Computed values

Task: estimate the vdW-DF2 result for AlGaTe2 in P-6m2.
Answer: bulk modulus 20 GPa

Task: estimate the GGA-PBEsol result for AlInO2 in I4mm.
Answer: highest zone-centre vibration of the computed cell 695.5 cm⁻¹ and energy of mixing from InO and AlO in the I4/mmm structure -38.52 meV/atom